Simulation summary

| Compound | Space group | Functional | Highest polar LO phonon frequency [cm^-1] | expt. |
|---|---|---|---|---|
| Ca2Ga2Se2S3 | P-3m1 | r²SCAN and r²SCAN+rVV10 | 467 | - |
| orthorhombic Cs$_2$PtSb$_2$ | Cmcm | r²SCAN and r²SCAN+rVV10 | 216 | - |
| YCuS2 | P212121 | r²SCAN | 364 | - |
| trigonal InGeS$_3$ | P$\bar{3}$1m | r²SCAN and r²SCAN+rVV10 | 415 | - |
| trigonal SrZnAsO | P$\bar{3}$m1 | r²SCAN | 491 | - |
| rhombohedral Ba$_3$Lu$_4$O$_9$ | R3 | r²SCAN | 685 | - |
| monoclinic Cs$_2$Ba$_3$Cu$_2$Sb$_2$S$_{10}$ | C2/m | r²SCAN and r²SCAN+rVV10 | 421 | - |
| CrXeF6 | P21/c | r²SCAN+U+rVV10 and HSE06 | 781 | - |
| rhombohedral LaOF | - | r²SCAN | 531 | - |
| tetragonal Nd$_2$NiO$_4$ | P4$_2$/ncm | r²SCAN+U and HSE06 | 696 | - |
| tetragonal Zn$_2$CoO$_4$ | P4$_1$22 | r²SCAN+U and HSE06 | 687 | - |
| orthorhombic CaMgO$_2$ | Pmmn | r²SCAN | 656 | - |
| tetragonal InP | P4$_2$/mnm | r²SCAN and r²SCAN+rVV10 | 359 | InP (zincblende, F-43m): zone-centre LO phonon 345 cm⁻¹ |
| tetragonal Eu$_2$MgSi$_2$O$_7$ | P$\bar{4}$2$_1$m | PBEsol+U | 1044 | - |
| Cs2Hg3S4 | Ibam | r²SCAN and r²SCAN+rVV10 | 360 | - |
| cubic GeAs$_4$S$_8$ | F$\bar{4}$3m | r²SCAN | 388 | - |
| monoclinic SrCuSbSe$_3$ | P2$_1$/m | r²SCAN and r²SCAN+rVV10 | 203 | - |
| cubic Tl$_2$SnCl$_6$ | Fm$\bar{3}$m | r²SCAN and r²SCAN+rVV10 | 332 | - |
| tetragonal ZnAl$_2$S$_4$ | I$\bar{4}$2m | r²SCAN | 527 | - |
| elpasolite K$_2$NaCuF$_6$ | - | r²SCAN and HSE06 | 561 | - |
| vivianite-type Ni$_3$(PO$_4$)$_2$·8H$_2$O | - | r²SCAN+U+rVV10 and HSE06 | 3528 | - |
| gamma-BaP$_2$O$_6$ | - | r²SCAN | 1311 | - |
| rhombohedral AgSiP | R3m | r²SCAN | 531 | - |
| BaSr4O5 | C2/m | r²SCAN | 465 | - |